Calculated properties

An O atom (bonded to 3 In and 1 Ga; to 2 In and 1 Ga without the defect; 3.35 Å from the defect) at interstitial H (charge -1; as a hydroxyl; nearest metals Zn at 2.3 Å, Ga at 2.5 Å, Zn at 2.8 Å, Ga at 2.9 Å and Ga at 3.2 Å) in InGaZnO4 in the amorphous state was studied in r2SCAN (remark: not checked against measurements; a learned potential made the glass; it may ionize in a larger cell; metals trap two of the electrons, and in HSE06 such forms are almost never as stable as charge +1; includes a lasting rearrangement of the glass; without the cell's charged background, about 0.2 eV higher per unit of positive charge; with the core hole its sign may differ), where its initial-state O 1s binding-energy shift (relative to its element's mean in the defect-free film) equals -0.01 eV and its initial-state O 1s binding-energy shift (relative to the same atom without the defect) equals 0.47 eV.